Simulation summary

Crystal; Space group; System; Theory; Result
orthorhombic ordered Cd0.2Hg0.8S0.8Se0.2; Imm2; -; PBEsol; volume 26 Å³ per atom
rhombohedral Sc4RhPd2Ga(10-10); R-3m; d_slab = 5.3 Å; HISS; density of states within about 0.2 eV of the Fermi energy 0.478 states/eV per atom
Mg5LaY2; I4/mmm; -; HISS; density of states within about 0.4 eV of the Fermi energy 0.550 states/eV per atom
tetragonal TiPt6Ga; P4/mmm; He_i^× defect, 32-atom simulation cell; vdW-DF3-opt1; density of states within about 0.4 eV of the Fermi energy 0.467 states/eV per atom